Simulation summary

[r²SCAN] rhombohedral LaSrAsS (R3m, #160), neutral La vacancy, 28-site supercell: total spin moment per cell = 2.994 μB, maximum local spin moment = 0.317 μB
[GGA-PBEsol] monoclinic BiLi3O4 (P2/c, #13), neutral Li vacancy (site 2 of 3), 32-site supercell: total spin moment per cell = 1 μB, maximum local spin moment = 0.154 μB
[r²SCAN] Ni2V2O7 (C2/m), S substituting for O (2-fold site), 1 in 21: total spin moment per cell = 12 μB, maximum local spin moment = 1.679 μB
[r²SCAN] Al3B4N7 (R3m), C substituting for N (site 5 of 7), 4.76% C: total spin moment per cell = 1 μB, maximum local spin moment = 0.344 μB
[GGA-PBEsol] scheelite-type strontium molybdate (I41/a, #88), Co-for-Mo substitution, doped with 12.5% cobalt: total spin moment per cell = 1 μB, maximum local spin moment = 0.495 μB
[mTASK] ferroelectric rubidium dihydrogen phosphate, N-for-O substitution (next to 1 H and 1 P), 1 out of 16: total spin moment per cell = 0.998 μB, maximum local spin moment = 0.657 μB
[GGA-PBEsol] CdV2Br6, neutral vanadium-on-Br antisite (next to 3 V) in a sheet, 27-site supercell (remark: not the ground state; doubtful): total spin moment per cell = 12 μB, maximum local spin moment = 2.599 μB
[HSE] B20 AlPt, Mo-for-Al substitution, 1 out of 16 (remark: doubtful): total spin moment per cell = 1.997 μB